Simulation summary

According to r2SCAN, substitutional Si on the Al site at a perfect basal ⟨a⟩ screw dislocation in aluminum nitride (space group P63mc) (Burgers vector 1/3⟨11-20⟩, line along ⟨11-20⟩, core structure: shuffle set, in the middle of a six-membered ring, one defect per 12.4 Å of line) (remark: this method missed its lab check in Si) has a dislocation binding energy for a Fermi level 0.28 eV above the valence band maximum, positive if attractive of 0.13 eV and a dislocation binding energy for a Fermi level 4.6 eV above the valence band maximum, positive if attractive of 2.44 eV.
At the r2SCAN level, an H at an O vacancy site in amorphous In Sn oxide with In and Sn in the atomic ratio 1:1 (remark: a learned potential made the glass; not checked against measurements) shows a σ(ΔE) over sites per H for vacancy filling from H2(g), q_empty = 0, q_filled = +1, EF = E_CBM of 0.27 eV and a σ(ΔE) over sites per H for vacancy filling from H2(g), q_empty = +2, q_filled = +1, EF = E_CBM of 0.40 eV.
At the HSE06 level, near-interfacial O_i defect in an a-ZrO2/a-Al2O3 stack (d = 2.7 Å from interface 1 into a-ZrO2, first shell: 1 Al / 1 O (charge +2), 3 Al (charge -2)) (remark: one site in one model; a metastable level; includes a wider rearrangement of the stack; the defect moves or rebonds away from this site; not converged with the cell's size; its depth differs with its charge; this method missed its lab check; includes rebonding) shows a ΔQ = (Σ mi ΔR_i²)^½ between charge states 0 and -1 of 29.0 amu^½ Å.
According to HSE06 ΔSCF on r²SCAN+rVV10 geometries, a C atom (in C5H7O2; bonded to H and 2 C) of reacted acetylacetone (enol) (split into C5H7O2 (on La) and H (on O)) on pristine hexagonal La2O3(0001) (0.83 nm⁻² coverage) (remark: not checked against measurements; other products may be lower; a little less sure, as it converged slowly) has a C 1s core-level shift (CLS) referenced to the C with H and 2 C as bonded neighbors in an isolated Hacac molecule of -1.08 eV.